First-principles data

UTi₂O₆(110) slab (space group C2/m, #12), 13.7 Å thick film by optPBE-vdW (remark: doubtful: it includes the strain energy of another functional's geometry) → surface energy γ 0.9 J/m^2
Cd₂Mn₃O₈(110) slab (space group C2/m, #12), 5.0 Å thick film by r2SCAN (remark: not the ground state) → surface energy γ 1.2 J/m^2
Hg₂SeTe(110) slab (space group Pmn2₁, #31), 8.0 Å thick film by PET-OMat-S (machine-learned potential) → surface energy γ 0.2 J/m^2
NaMgSb(101) slab (space group P4/nmm, #129), 11.8 Å thick film by WC (remark: doubtful: it includes the strain energy of another functional's geometry) → surface energy γ 0.6 J/m^2
YZn₂Ge₂(110) slab (space group Cmcm, #63), 7.8 Å thick film by HSE06 (remark: doubtful: it includes the strain energy of another functional's geometry) → surface energy γ 1.2 J/m^2
Pd₅Ag₂(100) slab (space group C2/c, #15), 12.3 Å thick film by r²SCAN+rVV10 → surface energy γ 2.1 J/m^2
Mg₂Cd₂S₃Se(010) slab (space group Cm, #8), 8.2 Å thick film by r2SCAN → surface energy γ 0.5 J/m^2
Au₅Ag₂(001) slab (space group C2/c, #15), 14.9 Å thick film by PBEsol → surface energy γ 1.2 J/m^2
HfRhCuZn(110) slab (space group F4̄3m, #216), 6.6 Å thick film by MACE-MPA-0 (machine-learned potential) → surface energy γ 1.4 J/m^2
Ta₄Mo₅(110) slab (space group I4/mmm, #139), 13.6 Å thick film by r2SCAN → surface energy γ 2.8 J/m^2
MnP-type WP(110) slab (space group Pnma, #62), 5.6 Å thick film by HSE06 (remark: doubtful: it includes the strain energy of another functional's geometry) → surface energy γ 2.5 J/m^2
Y₃PdCu₂(110) slab (space group P4/mmm, #123), 9.7 Å thick film by r²SCAN+rVV10 → surface energy γ 1.3 J/m^2
Zr₂Zn₂GaAl(112̄0) slab (space group P6̄m2, #187), 6.4 Å thick film by PBEsol → surface energy γ 1.9 J/m^2
VGa₃(100) slab (space group I4/mmm, #139), 7.4 Å thick film by LDA (remark: doubtful: it includes the strain energy of another functional's geometry) → surface energy γ 1.8 J/m^2
Cd₄ZnSe₂Te₃(010) slab (space group Imm2, #44), 8.8 Å thick film by optB88-vdW (remark: doubtful: it includes the strain energy of another functional's geometry) → surface energy γ 0.4 J/m^2
Sr₂CdSb₂(110) slab (space group Cmc2₁, #36), 9.1 Å thick film by PET-OMAD-S (machine-learned potential) → surface energy γ 0.7 J/m^2
In₂SnTeO₈(010) slab (space group Cmmm, #65), 3.5 Å thick film by r2SCAN → surface energy γ 0.9 J/m^2
NiCuAl(010) slab (space group Cmcm, #63), 5.9 Å thick film by HSEsol (remark: doubtful: it includes the strain energy of another functional's geometry) → surface energy γ 2.2 J/m^2
WRuB₄(112̄0) slab (space group P6̄m2, #187), 8.7 Å thick film by LDA (remark: doubtful: it includes the strain energy of another functional's geometry) → surface energy γ 3.6 J/m^2
NiAg₂Al₅(112̄0) slab (space group R3m, #160), 7.1 Å thick film by PET-OMat-S (machine-learned potential) (remark: doubtful: the cells may differ in a second way, such as a distortion that only some of them made, so their differences needn't come from the stated change) → surface energy γ 1.0 J/m^2
Cd₃Zn₂S₂Te₃(100) slab (space group Imm2, #44), 8.6 Å thick film by r2SCAN → surface energy γ 0.3 J/m^2
Cs2LiSb (space group Cmcm), (010) surface, 8.7 Å film by PBEsol → surface energy γ 0.3 J/m^2
Mg₄RhNi(110) slab (space group P4/mmm, #123), 11.0 Å thick film by TM (remark: doubtful: it includes the strain energy of another functional's geometry) → surface energy γ 1.5 J/m^2
Sc3Ga2N5 (space group Immm), (010) surface, 4.4 Å film by MACE-MPA-0 (machine-learned potential) → surface energy γ 1.1 J/m^2
Pd₃CuZn(001) slab (space group Cmcm, #63), 4.0 Å thick film by PBEsol → surface energy γ 1.8 J/m^2
PtSbSe(001) slab (space group P2₁3, #198), 9.5 Å thick film by rev-vdW-DF2 (remark: doubtful: it includes the strain energy of another functional's geometry) → surface energy γ 0.6 J/m^2
Sr₂Ni₃(110) slab (space group Cmce, #64), 4.5 Å thick film by PBEsol → surface energy γ 0.7 J/m^2
La₆InSn₂(101̄0) slab (space group P6̄2m, #189), 22.6 Å thick film by LDA (remark: doubtful: it includes the strain energy of another functional's geometry) → surface energy γ 1.0 J/m^2
ZrTiGe(001) slab (space group I4/mmm, #139), 22.3 Å thick film by HISS (remark: doubtful: it includes the strain energy of another functional's geometry) → surface energy γ 1.7 J/m^2
Ni₃Te₂Se₄(010) slab (space group C2/m, #12), 7.3 Å thick film by PBEsol → surface energy γ 0.7 J/m^2
LaIr2GeP (space group P4/nmm), (100) surface, 6.2 Å film by r2SCAN → surface energy γ 1.2 J/m^2
Fe₅Ir(100) slab (space group Cmmm, #65), 6.1 Å thick film by HSE06 (remark: doubtful: it includes the strain energy of another functional's geometry) → surface energy γ 2.3 J/m^2